Calculated properties

Task: estimate the DFT (LDA) result for monoclinic TiTe3 (titanium tritelluride) (space group #11).
Answer: density of states within about 0.2 eV of the Fermi energy 0.388 states/eV per atom